First-principles data

BEEF-vdW predicts that monoclinic Sn$_4$Cu$_2$Ni (010) in C2/m, #12 (film thickness 10.3 Å) (remark: doubtful: it includes the strain energy of another functional's geometry) has a surface energy of 0.74 J/m2. SevenNet-l3i5 (machine-learned potential) gives tetragonal AlCu$_2$Co$_2$ (001) in I4/mmm, #139 (film thickness 7.1 Å) a surface energy of 1.04 J/m2. DFT-PBEsol predicts that monoclinic IrSiTe (100) in P2$_1$/c, #14 (film thickness 11.5 Å) has a surface energy of 0.96 J/m2. DFT-PBEsol gives the (0001) surface of Ru2Co in P-3m1 (12.6 Å film) a surface energy of 2.81 J/m2. r2SCAN+SOC gives orthorhombic ScLaC (010) in Pmmn, #59 (film thickness 13.7 Å) (remark: doubtful: it includes the strain energy of another functional's geometry) a surface energy of 0.91 J/m2. DFT (r2SCAN) gives trigonal Ti$_3$HfC$_2$As$_2$ (11$\bar{2}$0) in P3m1, #156 (film thickness 4.8 Å) a surface energy of 2.13 J/m2. hybrid DFT (HSE06) gives the (110) surface of ScPd2Ga in Fm-3m (15.6 Å film) (remark: doubtful: it includes the strain energy of another functional's geometry) a surface energy of 1.26 J/m2. mBEEF gives orthorhombic Cu$_2$O$_3$ (110) in Fdd2, #43 (film thickness 7.5 Å) (remark: doubtful: it includes the strain energy of another functional's geometry) a surface energy of 0.86 J/m2. PET-OMat-S (machine-learned potential) predicts that tetragonal GaNiPdMn (100) in I$\bar{4}$m2, #119 (film thickness 3.8 Å) has a surface energy of 1.45 J/m2. r2SCAN+rVV10 predicts that rhombohedral CoY$_2$MgO$_6$ (11$\bar{2}$0) in R$\bar{3}$, #148 (film thickness 8.1 Å) (remark: doubtful: it includes the strain energy of another functional's geometry) has a surface energy of 1.42 J/m2. DFT-PBEsol predicts that trigonal MoW$_2$SiC$_4$ (11$\bar{2}$0) in P3m1, #156 (film thickness 6.2 Å) (remark: doubtful: the cell isn't fully relaxed) has a surface energy of 1.56 J/m2. hybrid DFT (HSE06) predicts that tetragonal PtRhScY (110) in P4mm, #99 (film thickness 4.7 Å) (remark: doubtful: it includes the strain energy of another functional's geometry) has a surface energy of 1.20 J/m2. DFT-PBEsol predicts that tetragonal WVTi (100) in P4/nmm, #129 (film thickness 6.2 Å) has a surface energy of 2.84 J/m2. PET-MAD-S 1.6 (machine-learned potential) gives orthorhombic Ca$_2$BN$_2$F (001) in Pnma, #62 (film thickness 9.9 Å) a surface energy of 0.88 J/m2. SevenNet-l3i5 (machine-learned potential) predicts that hexagonal Ga$_2$Ir (10$\bar{1}$0) in P$\bar{6}$2m, #189 (film thickness 6.1 Å) has a surface energy of 1.02 J/m2. optB88-vdW gives tetragonal Ru$_4$NbHf$_5$ (110) in P4/mmm, #123 (film thickness 9.1 Å) (remark: doubtful: it includes the strain energy of another functional's geometry) a surface energy of 2.32 J/m2.